DFT results

1. Hf2P (P-62m), +3% biaxial strain in the (0001) plane, other dimensions held: PW91 density of states within about 0.2 eV of the Fermi energy 0.858 states/eV per atom
2. AlAu (#62): GGA-PBEsol density of states within about 0.2 eV of the Fermi energy 0.240 states/eV per atom, Tm 869.0 K
3. Al4NSb3 (#38): DFT-LDA (remark: doubtful) density of states within about 0.2 eV of the Fermi energy 0.253 states/eV per atom
4. BaGeNi2Sn (#107): WC density of states within about 0.2 eV of the Fermi energy 0.673 states/eV per atom
5. B2FeNi3 (#42), +2% uniaxial strain along [010]: GGA-PBEsol (remark: not the ground state) density of states within about 0.2 eV of the Fermi energy 0.801 states/eV per atom, spin polarisation in the vicinity of the Fermi level -27.99 %, highest spin moment of any atom 1.782 μB, strain energy 3.336 meV atom⁻¹, uniaxial tensile stress (negative in compression) 6.142 GPa
6. Cu2Ir (#139), -1.5% biaxial strain in the (110) plane: LAK density of states within about 0.2 eV of the Fermi energy 0.814 states/eV per atom, mean Fermi velocity ⟨vF⟩ 4.063 10⁵ m/s
7. alpha-Ti (P63/mmc), -2.4% biaxial strain in the (10-10) plane, other dimensions held: DFT-LDA density of states within about 0.2 eV of the Fermi energy 1.040 states/eV per atom, mean Fermi velocity ⟨vF⟩ 2.622 10⁵ m/s, strain energy 21.46 meV atom⁻¹, mean in-plane stress σ∥ (positive = tensile) -7.600 GPa
8. IrRu3 (#25), +1.5% biaxial strain in the (010) plane: r²SCAN density of states within about 0.2 eV of the Fermi energy 0.802 states/eV per atom, mean Fermi velocity ⟨vF⟩ 5.858 10⁵ m/s, strain energy 13.19 meV atom⁻¹, mean in-plane stress σ∥ (positive = tensile) 10.04 GPa